First-principles data

orthorhombic LaTiNO₂ (space group #24) by r2SCAN meta-GGA (remark: doubtful) => directional harmonic mean hole mass ⟨1/m_h*⟩⁻¹ 0.929 m_0
TlPbI3 (space group Cmcm), +2.4% biaxial strain in the (001) plane by DFT (PBEsol) => directional harmonic mean hole mass ⟨1/m_h*⟩⁻¹ 0.713 m_0, strain energy 4.259 meV per atom, direction-averaged in-plane stress σ_ip (positive for tension) 0.692 GPa
triclinic C₁₀H₂₀MgO₁₂ (space group #2), under 0.5 GPa pressure by optB88-vdW (remark: doubtful) => directional harmonic mean hole mass ⟨1/m_h*⟩⁻¹ 4.223 m_0
monoclinic Sr₄Ca₂SnGeSe₈ (space group #12), +2.4% [001]/[010] shear strain by r2SCAN meta-GGA (remark: doubtful) => directional harmonic mean hole mass ⟨1/m_h*⟩⁻¹ 0.775 m_0
GeBi2Sb2Te7 (space group P-3m1) by LDA (VWN) => directional harmonic mean hole mass ⟨1/m_h*⟩⁻¹ 0.113 m_0
triclinic C₆H₆N₄O₂ (space group #2), +3% biaxial (001) strain at constant perpendicular cell length by rVV10 (remark: doubtful) => directional harmonic mean hole mass ⟨1/m_h*⟩⁻¹ 4.776 m_0
CdS (space group R3m), +3% uniaxial strain along [1-100], other dimensions held by r2SCAN meta-GGA => directional harmonic mean hole mass ⟨1/m_h*⟩⁻¹ 0.429 m_0, strain energy 5.290 meV per atom, uniaxial stress σ (positive in tension) 2.491 GPa [lab value: unstrained CdS (phase not stated): hole mass = 0.81 m_e (1.7 K, cyclotron resonance)]
rhombohedral PtZr₂S₃Se₃ (space group #146) by EV93 => directional harmonic mean hole mass ⟨1/m_h*⟩⁻¹ 0.514 m_0, 50th-percentile optical transition energy 2.976 eV
Ga4TeSe2S (space group P3m1) by PBEsol+D3(BJ) => directional harmonic mean hole mass ⟨1/m_h*⟩⁻¹ 0.255 m_0
tetragonal CuIn₃P₂Te₂ (space group #115) by TASK => directional harmonic mean hole mass ⟨1/m_h*⟩⁻¹ 0.231 m_0
orthorhombic Au₂SiSe₃ (space group #36), in the Ag₂SiSe₃ lattice by SCAN (remark: doubtful) => directional harmonic mean hole mass ⟨1/m_h*⟩⁻¹ 0.875 m_0
rhombohedral LuOH (space group #166) by DFT (PBEsol) => directional harmonic mean hole mass ⟨1/m_h*⟩⁻¹ 0.741 m_0
Li2Ba2AsBi (space group Amm2) by BEEF-vdW => directional harmonic mean hole mass ⟨1/m_h*⟩⁻¹ 0.239 m_0
triclinic C₈H₈OS₂ (space group #2), +1.5% biaxial (001) strain at constant perpendicular cell length by r2SCAN+D3(BJ)-ATM => directional harmonic mean hole mass ⟨1/m_h*⟩⁻¹ 4.755 m_0, strain energy 0.311 meV per atom, direction-averaged in-plane stress σ_ip (positive for tension) 0.337 GPa
monoclinic NaLiMgZrSe₄ (space group #10), ε_[100] = -0.5%, uniaxial by DFT (PBEsol) => directional harmonic mean hole mass ⟨1/m_h*⟩⁻¹ 0.408 m_0, strain energy 0.140 meV per atom, uniaxial stress σ (positive in tension) -0.391 GPa
orthorhombic Sr₂Ta₂O₇ (space group #36) by DFT (PBEsol) (remark: doubtful) => directional harmonic mean hole mass ⟨1/m_h*⟩⁻¹ 1.805 m_0
trigonal Ba₂Al₃InO₈ (space group #143) by DFT (PBEsol) (remark: doubtful) => directional harmonic mean hole mass ⟨1/m_h*⟩⁻¹ 2.815 m_0
tetragonal HfSe₂ (space group #137) by r2SCAN meta-GGA => directional harmonic mean hole mass ⟨1/m_h*⟩⁻¹ 0.324 m_0
ScHOSe (space group Cmc21) by AK13 (remark: doubtful) => directional harmonic mean hole mass ⟨1/m_h*⟩⁻¹ 0.952 m_0
monoclinic LiAs₃O₈ (space group #12) by DFT (PBEsol) (remark: doubtful) => directional harmonic mean hole mass ⟨1/m_h*⟩⁻¹ 2.299 m_0
cubic Cd₄Te₃Se (space group #215), +1.6% biaxial (001) strain at constant perpendicular cell length by r2SCAN meta-GGA => directional harmonic mean hole mass ⟨1/m_h*⟩⁻¹ 0.212 m_0, direction-averaged in-plane stress σ_ip (positive for tension) 1.367 GPa
C9H5N (space group P-1), +0.75% biaxial strain in the (001) plane by r2SCAN+D3(BJ) => directional harmonic mean hole mass ⟨1/m_h*⟩⁻¹ 2.971 m_0, strain energy 0.071 meV per atom, direction-averaged in-plane stress σ_ip (positive for tension) 0.131 GPa
cubic La₃Au₃Sb₄ (space group #220) by LMBJ => directional harmonic mean hole mass ⟨1/m_h*⟩⁻¹ 0.643 m_0
orthorhombic In₂Ga₃P₅ (space group #44), (100) plane strained biaxially by +1.6% by r2SCAN meta-GGA => directional harmonic mean hole mass ⟨1/m_h*⟩⁻¹ 0.229 m_0, strain energy 5.984 meV per atom, direction-averaged in-plane stress σ_ip (positive for tension) 2.635 GPa